Simulation summary

crystal; space group; method; magnetic moment [μB per atom]
TiMn2Mg4O8; No. 139; r2SCAN+U; 0.0